At the DFT-r2SCAN level, Be at the Al position (BeAl) in sapphire (aluminum(III) oxide) (charge -1) shows a Bader charge of Al (mean over 3 atoms 3.9 Å from the defect's centre) of 2.51 e and a Bader charge of O (one atom 4.4 Å from the defect's centre) of -1.67 e.